MoIr₂(100) (space group Pnma), 9.5 Å thick film; HSE06; work function: 4.86 eV
Y₂ZnSn(010) (space group P2₁/m), 4.2 Å thick film; HSE06; work function: 3.01 eV
SrCuIn₃(100) (space group I4mm), 4.5 Å thick film; PBEsol; work function: 3.82 eV
IrPTe, (100)-oriented slab, approximately 10 Å thick, indexed in the unit cell of the ordered structure; rMGGAC; work function: 4.83 eV
Ti₄InSbN₂(112̄0) (space group P6̄m2), 7.9 Å thick film; r2SCAN+D3(BJ)-ATM; work function: 3.72 eV
BaPd₄Ge₄(101) (space group I4/m), 8.3 Å thick film; PBEsol; work function: 3.20 eV
LaRuFeP2 (space group I-4m2), (100) surface, 9.8 Å film; HISS; work function: 4.32 eV
HfZrS₂Te₂ (space group Cm), freestanding sheet, number of layers: 2; rVV10; work function: 5.10 eV
NbWTe₄, freestanding sheet; PBEsol; work function: 5.01 eV
CaNiAl(010) (space group Pbcm), 7.5 Å thick film; LDA; work function: 3.05 eV
Hf₄FePt(101) (space group P4/mcc), 6.3 Å thick film; HSE06; work function: 3.90 eV
AuCu₅, (101̄0)-oriented slab, thickness ≈ 12 Å, indexed as {11-20} in the underlying hexagonal cell, Zn substituted for the outermost Cu; r2SCAN; work function: 4.09 eV
Hf₂AlN(112̄0) (space group R3̄m), 6.3 Å thick film; r2SCAN; work function: 3.26 eV
TiIr₂RhAl₄(112̄0) (space group R3̄m), 4.3 Å thick film; r2SCAN (remark: not the ground state); work function: 4.59 eV
CaPdIn₂(001) (space group Cmcm), 11.6 Å thick film; r2SCAN; work function: 4.13 eV
dihafnium selenide(101̄0) (space group P6₃/mmc), 11.8 Å thick film; PBEsol; work function: 3.99 eV
Hf3Zn2 (space group P4/mmm), (101) surface, 9.5 Å film; r2SCAN; work function: 4.03 eV
Ni₅As₂(110) (space group Ibam), 10.3 Å thick film; PBEsol; work function: 4.65 eV
TiGaAl (space group I41/amd), (001) surface, 6.0 Å film; HSE06; work function: 4.23 eV
HfZrMoIr(110) (space group F4̄3m), 9.2 Å thick film; PBEsol; work function: 4.36 eV
Fe₄Co₅(110) (space group I4/mmm), 11.9 Å thick film; LDA; work function: 4.92 eV
Zr₂TiNbN₄(112̄0) (space group P6̄m2), 7.6 Å thick film; HSE06; work function: 3.86 eV
MgAg₂TeSe₄(110) (space group Imma), 11.1 Å thick film; PBEsol; work function: 4.95 eV
Ir₃Pt(112̄0) (space group R3̄m), 5.5 Å thick film; LDA; work function: 5.08 eV